{"formula": "α-cristobalite SiO₂ (101) with silanol number α_OH = 4.9 nm⁻² (single silanols)", "case": "Hf atom (in CH3Cl2HfO; bonded to O and 2 Cl, and to 2 O of the surface) of the adsorbed product of the step O-HfCl3* + MeOH → O-HfCl2(OMe)* + HCl (earlier: HfCl4 binds at O-H and loses Cl as HCl), coverage 0.61 per nm²", "xc": "r²SCAN+rVV10", "remark": "the product may have lower forms", "bond length Hf-O [Å]": 1.93, "shortest bond length Hf-Cl [Å]": 2.34, "longest bond length Hf-Cl [Å]": 2.39, "shortest bond length Hf-O (to the surface) [Å]": 1.93, "longest bond length Hf-O (to the surface) [Å]": 2.38, "height above the adsorbate-free surface's top heavy atom [Å]": 1.2}
{"formula": "InGaZnO₄ (amorphous, quench rate = 3 K/ps)", "case": "O atom (bonded to 1 In and 2 Ga; 3.18 Å from the defect) at interstitial H (charge +1; as a hydroxyl; nearest metals Ga at 2.3 Å, Ga at 2.6 Å, In at 2.8 Å, In at 3.1 Å and In at 3.1 Å)", "xc": "r²SCAN", "remark": "such values missed their lab check; a learned potential made the glass", "quadrupole coupling C_Q of ¹⁷O [MHz]": 3.67, "field-gradient asymmetry η": 0.32}
{"formula": "Ru(0001) surface covered by a quarter monolayer of oxygen on hcp sites in a (2×2) pattern", "case": "reaction Ru(EtCp)2 → C14H17Ru* + H* (by C-H scission, with the H going to the surface's O; Ru(EtCp)2 = bis(ethylcyclopentadienyl)ruthenium), 1.01 nm² cell", "xc": "optB88-vdW//r²SCAN+rVV10", "remark": "r2SCAN+rVV10 missed its lab check on barriers; a higher saddle may lie on the way; the saddle covers only part of the step", "transition-state energy (relative to the separated reactants) [eV]": -0.71}